Simulation summary

We ran r²SCAN on the (10-10) surface plane of aluminum nitride (8.1 Å thick layer) and found that its surface formation energy is 2.39 J m⁻².
We ran PBE on the (11-20) surface plane of HgZnSeTe in R3m, No. 160 (8.5 Å thick layer) (remark: doubtful: it includes the strain energy of another functional's geometry) and found that its surface formation energy is 0.10 J m⁻².
When the (010) surface plane of Ta-W-Mo compound TaWMo in Fmm2, No. 42 (4.6 Å thick layer) is calculated with LDA (remark: doubtful: it includes the strain energy of another functional's geometry), the surface formation energy is 3.31 J m⁻².
We ran PBE on the (10-10) surface plane of iron selenide in P63mc, No. 186 (10.1 Å thick layer) (remark: not the ground state) and found that its surface formation energy is -0.42 J m⁻².
We ran PET-OMAD-S (machine-learned potential) on the (11-20) surface plane of lithium zinc antimonide in P63mc, No. 186 (6.5 Å thick layer) and found that its surface formation energy is 0.51 J m⁻².
We ran PBEsol on the (111) surface plane of nickel diarsenide in Fm-3m, No. 225 (16.7 Å thick layer) and found that its surface formation energy is 0.73 J m⁻².
When the (11-20) surface plane of Co-Al compound CoAl3 in R-3m, No. 166 (7.0 Å thick layer) is calculated with PET-OMat-S (machine-learned potential), the surface formation energy is 1.35 J m⁻².
We ran r²SCAN on the (110) surface plane of L10 IrV (7.7 Å thick layer) (remark: doubtful: it includes the strain energy of another functional's geometry) and found that its surface formation energy is 3.26 J m⁻².
We ran PBEsol on the (11-20) surface plane of Ga2NAs in P3m1, No. 156 (7.1 Å thick layer) and found that its surface formation energy is 0.13 J m⁻².
We ran PET-MAD-S 1.6 (machine-learned potential) on the (11-20) surface plane of indium gallium antimonide InGaSb2 in P3m1, No. 156 (9.1 Å thick layer) and found that its surface formation energy is 0.42 J m⁻².
We ran PBEsol on the (001) surface plane of Ni-Au compound NiAu in C2/m, No. 12 (4.3 Å thick layer) and found that its surface formation energy is 1.59 J m⁻².
When the (001) surface plane of tungsten molybdenum silicide WMo2Si6 in C222, No. 21 (13.2 Å thick layer) is calculated with PBEsol, the surface formation energy is 2.22 J m⁻².
We ran LDA on the (001) surface plane of Cu-Ni-Sn compound Cu2Ni3Sn2 in C2/m, No. 12 (4.8 Å thick layer) (remark: doubtful: it includes the strain energy of another functional's geometry) and found that its surface formation energy is 1.67 J m⁻².
We ran LDA on the (100) surface plane of orthorhombic ruthenium diboride (7.1 Å thick layer) (remark: doubtful: it includes the strain energy of another functional's geometry) and found that its surface formation energy is 3.44 J m⁻².
When the (10-10) surface plane of zirconium nitride in P63/mmc, No. 194 (8.2 Å thick layer) is calculated with PET-OMat-S (machine-learned potential), the surface formation energy is 1.51 J m⁻².
We ran PET-OMAD-S+D3(BJ) (machine-learned potential) on the (110) surface of zinc-blende InSb in F-43m (4.7 Å film) and found that its surface formation energy is 0.59 J m⁻².
We ran MACE-MPA-0+D3(BJ) (machine-learned potential) on the (11-20) surface plane of gallium aluminum nitride GaAlN2 in P3m1, No. 156 (6.2 Å thick layer) and found that its surface formation energy is 2.22 J m⁻².
When the (11-20) surface plane of titanium tungsten nitride TiWN in P3m1, No. 156 (4.5 Å thick layer) is calculated with PBE, the surface formation energy is 2.60 J m⁻².
We ran LDA on the (001) surface plane of pseudobrookite-type trititanium pentoxide (14.6 Å thick layer) and found that its surface formation energy is 1.34 J m⁻².
We ran AM05 on the (100) surface plane of PdNiGeSi in Pmn21, No. 31 (5.1 Å thick layer) (remark: doubtful: it includes the strain energy of another functional's geometry) and found that its surface formation energy is 1.51 J m⁻².
We ran LDA on the (11-20) surface plane of Hg2AsI in R3m, No. 160 (6.7 Å thick layer) and found that its surface formation energy is 0.19 J m⁻².
When the (11-20) surface plane of silver cobalt oxide in R-3m, No. 166 (4.3 Å thick layer) is calculated with PET-MAD-S 1.6 (machine-learned potential), the surface formation energy is 1.79 J m⁻².
When the (010) surface of GeZrO4 in P21/m (5.6 Å film) is calculated with PBE, the surface formation energy is 0.96 J m⁻².
When the (100) surface of In2BAs3 in Imm2 (9.8 Å film) is calculated with PET-OMAD-S (machine-learned potential), the surface formation energy is 0.39 J m⁻².